When Ba3Se2Po (No. 164) is calculated with HSE06, the electron effective mass is 0.39 m_e.
When K4Mg4As2BiSb (I4mm) is calculated with optB86b-vdW, the electron effective mass is 0.12 m_e.
We ran TASK on Mo2S2SeTe (No. 12) (remark: doubtful) and found that its electron effective mass is 0.63 m_e.
When Rb2NaRhCl6 (P-3m1) is calculated with mBEEF, the electron effective mass is 1.60 m_e.
We ran LDA on CsNa2H3 (No. 71) and found that its electron effective mass is 0.44 m_e.
When Al4PAs3 (No. 156) is calculated with r²SCAN+rVV10, the electron effective mass is 0.35 m_e.
We ran SCAN+rVV10 on Lu2O2Se (lutetium oxyselenide) (No. 194) and found that its electron effective mass is 0.39 m_e.
We ran r²SCAN on Y4Ag4TeSe7 (No. 156) and found that its electron effective mass is 0.52 m_e.